First-principles data

Calculations on Cu2In (Cmcm) (at a pressure of 8 GPa) with HISS yield an atomic volume of 14.0 A^3/atom. With GGA-PBEsol, we obtain for TaMo8 (I4/mmm) (at a pressure of 4.5 GPa) an atomic volume of 15.3 A^3/atom.